DFT results

gas-phase dissociative ionization e⁻ + ScCl2(OMe) → ScCl2 + OCH3⁺ (rearranged) + 2 e⁻ by PBE0-D3(BJ)//ωB97X-D3(BJ) (remark: not checked against measurements) → thermochemical threshold energy at 0 K 12.34 eV
single O atom inserted into amorphous Ta50Si20N30, without zero-point correction, top of the lowest-barrier long-range migration path in one cell, tantalum neighbors at 2.02, 2.17 and 2.27 Å by PBEsol on rescaled r2SCAN geometries (remark: not checked against measurements; the glass itself settled at a site, which makes this unsure; for H in metallic glasses such barriers are mostly above the measured ones; a learned potential made the glass) → activation energy of diffusion 1.86 eV
the reaction CHCHNH2* → CHCHNH* + H* on Si-terminated NiSi2(111) by harmonic transition-state theory on RPBE//rev-vdW-DF2 → log10 of the forward rate constant in s⁻¹ (200 °C) 3.5, log10 of the forward rate constant in s⁻¹ (300 °C) 4.9, log10 of the forward rate constant in s⁻¹ (400 °C) 5.9, log10 of the backward rate constant in s⁻¹ (300 °C, per site at unit coverages) 2.3
a-Al2O3 slab with 7.2 surface OH per nm², reaction OH* + HCOOH → O2CH* + H2O, in-plane cell area 1.11 nm², pressure of the gas 10 Pa by transition-state theory on HSE06-D3(BJ)//r2SCAN+rVV10 (remark: r2SCAN+rVV10 missed its lab check on sticking probabilities; includes a surface proton's move; one patch of a glass that a learned potential made; other bonds change too; the slab has a lower form; with estimated vibrations) → log10 of the net rate per site in s⁻¹, ignoring competing reactions (150 °C) 3.6, log10 of the net rate per site in s⁻¹, ignoring competing reactions (250 °C) 4.2, log10 of the net rate per site in s⁻¹, ignoring competing reactions (350 °C) 4.1, log10 of the net rate per site in s⁻¹, ignoring competing reactions (450 °C) 3.9
H2O adsorbed on Ni/Si-terminated NiSi(010) (axes b < a < c) by rev-vdW-DF2 (remark: this method missed its lab check on binding energies) → harmonic free energy of adsorption at 10 Pa (200 °C) 0.53 eV, harmonic free energy of adsorption at 10 Pa (300 °C) 0.76 eV, harmonic free energy of adsorption at 10 Pa (400 °C) 0.99 eV
bare Co(0001), surface Co atom (bonded to 9 Co, and to Si of the adsorbate; level with the adsorbate-free surface's top heavy atom; one of 2 alike) beside the adsorbed product of the step SiMe3* → SiMe2* + Me* (earlier: SiMe3(NMe2) dissociates at its bond to NMe2), coverage 1.19 per nm² by PBEsol ΔSCF on r2SCAN+rVV10 geometries (remark: its lab check passed, but had no case like this; its calibration, in a metal, may not carry over; the product may have lower forms; about the mean of a spin-split line) → core-level Co 2p3/2 binding energy (from the Fermi level, calibrated to one measured line) 778.25 eV
amorphous InGaZnO4 of low density (5.24 g/cm³), O atom (bonded to 1 In and 2 Ga; 2.84 Å from the defect) at interstitial H (charge -1; as H on metal; nearest metals Ga at 1.6 Å, Ga at 2.5 Å, In at 2.7 Å, Ga at 3.2 Å and Ga at 3.8 Å) by DFT-r2SCAN (remark: not checked against measurements; a learned potential made the glass; usually not the lowest form at this charge; without the cell's charged background, about 0.2 eV higher per unit of positive charge; with the core hole its sign may differ) → initial-state O 1s binding-energy shift (relative to its element's mean in the defect-free film) 0.41 eV, initial-state O 1s binding-energy shift (relative to the same atom without the defect) 0.01 eV
interstitial F in a stack of a-HfO2 between W(110) electrodes, O-enriched by 6.2 per nm², N = 8.8×10¹³ cm⁻², 2.2 Å from the electrode's outermost plane at interface 1 by DFT-HSE06 (remark: one site in one model; only its sign was checked against measurements) → shift of the electron barrier (positive if the effective work function rises) 0.00 eV